First-principles data

formula	symmetry	method	result
NaLi2AgHfS4	P-42m	GW (G₀W₀@r2SCAN)	theoretical bandgap 4.34 eV
ZrRuIrAl	F-43m	rev-vdW-DF2	E_f -0.86 eV/atom